PBEsol run on Nb3Co2PtSi3 (P3m1) finished: atomic volume = 15.6 Å^3/atom
PBEsol run on In4BiSe3 (I4/mmm) finished: atomic volume = 25.8 Å^3/atom